Calculated properties

[PBEsol] Cu [Fm-3m], Y solute substituting for Cu at the edge dislocation with Burgers vector 1/2⟨110⟩, 1/2⟨110⟩(111) slip system, dislocation line along ⟨112⟩, one defect every 8.7 Å along the dislocation: distance from Y to its nearest atom (in the bulk) = 2.66 Å, Löwdin charge of Y (in the bulk) = -0.80 e
[r2SCAN] single Y atom inserted into an amorphous SiN:H network with 20 at.% H, charge state q = +3, lowest-energy site per supercell, averaged over supercells (remark: this method missed its lab check; the glass is a bond-switching model): distance from Y to its nearest atom = 2.35 Å
[PBEsol] W [Im-3m], substitutional Y (W site) at the 1/2⟨111⟩ dislocation of screw character, b = 1/2⟨111⟩, ξ ∥ ⟨111⟩, defect repeated periodically every 8.2 Å along the line: distance from Y to its nearest atom (at the core) = 2.76 Å, Löwdin charge of Y (at the core) = -0.42 e, distance of its best site from the core's centre = 1.4 Å, excess Voronoi volume of its best site in the clean core = 3.4 %
[r2SCAN] an extra Y atom in amorphous Al2O3, charge +3, mean over cells' lowest sites (remark: this method missed its lab check; a learned potential made the glass): distance from Y to its nearest atom = 2.17 Å
[PBEsol] Rh [Fm-3m], Y_Rh at the 60° 1/2⟨110⟩ dislocation, 1/2⟨110⟩(111) slip system, dislocation line along ⟨110⟩, one defect every 8.0 Å along the dislocation: distance from Y to its nearest atom (at the core) = 2.69 Å, Löwdin charge of Y (at the core) = -0.10 e, distance of its best site from the core's centre = 3.0 Å, excess Voronoi volume of its best site in the clean core = 7.3 %
[r2SCAN] Hf [P63/mmc], Y on Hf's site at the I2 stacking fault on (0001): distance from Y to its nearest atom (on the site nearest the fault plane) = 3.204 Å, distance from Y to its nearest atom (far from the fault) = 3.186 Å, relaxation volume (far from the fault) = 7.0 Å³